Calculated properties

an extra Sb atom in porous organosilicate glass (SiCOH) with two methyl groups to three Si, Fermi level at mid-gap; PBEsol on r²SCAN geometries (remark: not checked against measurements; the glass is a bond-switching model); energetically favored charge state 0.00 e